First-principles data

Compound	Case	Functional	Remark	Harmonic vibrational frequency of the O-H stretch [cm⁻¹]	d_O-H [Å]	Bader charge of the hydrogen atom [e]
H_i in a-Ga-Zn-O (Ga:Zn = 5:1)	charge +1, as a hydroxyl whose O is bonded to Ga at 1.89 Å, Ga at 1.90 Å, with the next O 1.61 Å from H	r²SCAN	a learned potential made the glass; this method's wavenumbers just missed their lab check	2900	1.004	0.64
hydrogen interstitial (H_i) in a-In-Ga-Zn-O with In:Ga:Zn = 4:1:1	charge -1, as a hydroxyl whose O is bonded to In at 2.21 Å, In at 2.39 Å, In at 2.41 Å, with the next O 2.38 Å from H	r²SCAN	a learned potential made the glass; this method's wavenumbers just missed their lab check	3667	0.968	0.53
hydrogen interstitial (H_i) in a-In-Ga-Zn-O with In:Ga:Zn = 2:2:1	charge -1, as a hydroxyl whose O is bonded to Zn at 2.01 Å, In at 2.25 Å, In at 2.27 Å, with the next O 1.82 Å from H	r²SCAN	a learned potential made the glass; this method's wavenumbers just missed their lab check	3289	0.989	0.63
hydrogen interstitial (H_i) in a-In-Ga-Zn-O with In:Ga:Zn = 2:3:1	charge +1, as a hydroxyl whose O is bonded to In at 2.19 Å, In at 2.20 Å, with the next O 1.76 Å from H	r²SCAN	a learned potential made the glass; this method's wavenumbers just missed their lab check	3320	0.985	0.61
amorphous Ga₂O₃ containing an H_i defect	charge +1, as a hydroxyl whose O is bonded to Ga at 1.89 Å, Ga at 1.98 Å, with the next O 1.74 Å from H	r²SCAN	a learned potential made the glass; this method's wavenumbers just missed their lab check	3234	0.988	0.63
amorphous InGaZnO₄ containing an H_i defect	charge -1, as a hydroxyl whose O is bonded to Ga at 1.88 Å, Zn at 2.27 Å, with the next O 1.78 Å from H	r²SCAN	a learned potential made the glass; this method's wavenumbers just missed their lab check	3375	0.983	0.60
H_i in a-In-Ga-O (In:Ga = 3:1)	charge -1, as a hydroxyl whose O is bonded to In at 2.25 Å, Ga at 2.28 Å, In at 2.29 Å, with the next O 1.65 Å from H	r²SCAN	a learned potential made the glass; this method's wavenumbers just missed their lab check	2959	1.003	0.61
hydrogen interstitial (H_i) in a-In-Ga-Zn-O with In:Ga:Zn = 2:1:3	charge +1, as a hydroxyl whose O is bonded to Zn at 2.06 Å, Zn at 2.07 Å, Zn at 2.07 Å, with the next O 1.69 Å from H	r²SCAN	a learned potential made the glass; this method's wavenumbers just missed their lab check	3011	1.000	0.61
interstitial H in amorphous In-Ga-Zn oxide (In:Ga:Zn = 3:1:1)	charge +1, as a hydroxyl whose O is bonded to In at 2.24 Å, In at 2.33 Å, In at 2.37 Å, Zn at 2.49 Å, with the next O 2.22 Å from H	r²SCAN	a learned potential made the glass; this method's wavenumbers just missed their lab check	3611	0.972	0.58
hydrogen interstitial (H_i) in a-In-Ga-Zn-O with In:Ga:Zn = 1:1:4	charge -1, as a hydroxyl whose O is bonded to Zn at 2.02 Å, Zn at 2.14 Å, In at 2.16 Å, with the next O 1.85 Å from H	r²SCAN	a learned potential made the glass; this method's wavenumbers just missed their lab check	3340	0.984	0.60
hydrogen interstitial (H_i) in a-In-Ga-Zn-O with In:Ga:Zn = 5:1:6	charge -1, as a hydroxyl whose O is bonded to Zn at 2.08 Å, Zn at 2.13 Å, Zn at 2.16 Å, with the next O 1.87 Å from H	r²SCAN	a learned potential made the glass; this method's wavenumbers just missed their lab check	3469	0.978	0.58
H_i in a-In-Ga-O (In:Ga = 2:1)	charge -1, as a hydroxyl whose O is bonded to In at 2.24 Å, In at 2.29 Å, In at 2.37 Å, with the next O 1.81 Å from H	r²SCAN	a learned potential made the glass; this method's wavenumbers just missed their lab check	3422	0.982	0.59